First-principles data

* (2×1) Si₀.₅Ge₀.₅(100) with one hydrogen atom chemisorbed on each atom of the surface dimers, etch step (*GeH)(*Si)2SiH + HF(g) → (*Si)2SiHF + *GeH2 (HF breaking the Si-Ge dimer bond), Si site, nearest neighbors before the step: H 1.49 Å, Si 2.35 Å, Si 2.36 Å, Ge 2.46 Å, bond broken: 2.46 Å, cell area: 1.22 nm²: HSE06-D3(BJ)//r2SCAN+rVV10 with a ωB97M-V cluster correction (remark: r2SCAN+rVV10 missed its lab check on barriers; one random arrangement of the alloy) activation energy E_a with respect to the adsorbed reactant state 1.51 eV, E(TS) − E(separated reactants) 1.37 eV, backward barrier 2.56 eV
* alpha-cristobalite SiO₂ (101) surface bearing 4.9 F per square nanometre, ligand transfer F* + Al(CH3)3 → CH3* + AlF(CH3)2, which hands CH3 to a top Si atom (originally bonded to 3 O and 1 F), simulation cell with a 1.63 nm² cross-section parallel to the surface: HSE06-D3(BJ)//r2SCAN+rVV10 (remark: r2SCAN+rVV10 missed its lab check on barriers; a higher saddle may lie on the way) energy barrier from the adsorbed state 0.62 eV, energy of the transition state relative to the isolated reactants 0.13 eV, reverse activation barrier relative to the adsorbed products 1.54 eV, highest overall barrier between any state and a later state, with the desorption step counted 0.64 eV